Simulation summary

Formula, Space group, System, Theory, Remark, Result
Ta, Im-3m, "in biaxial tension in (111), equal strains in the plane, free along its normal", PBEsol, past the first instability in r2SCAN, mean in-plane true stress (at 20% biaxial strain) 34.8 GPa; mean in-plane true stress (at 22% biaxial strain) 35.8 GPa; mean in-plane true stress (at 24% biaxial strain) 36.2 GPa; mean in-plane true stress (at 26% biaxial strain) 36.3 GPa; mean in-plane true stress (at 28% biaxial strain) 36.1 GPa; mean in-plane true stress (at 30% biaxial strain) 35.5 GPa
Si, Fd-3m, "under equibiaxial tensile strain in the (111) plane, relaxed along the normal", r2SCAN, -, mean in-plane true stress (at 0.8% biaxial strain) 1.81 GPa; mean in-plane true stress (at 2% biaxial strain) 4.32 GPa; mean in-plane true stress (at 4% biaxial strain) 8.04 GPa; mean in-plane true stress (at 6% biaxial strain) 11.1 GPa; mean in-plane true stress (at 8% biaxial strain) 13.6 GPa; mean in-plane true stress (at 10% biaxial strain) 15.5 GPa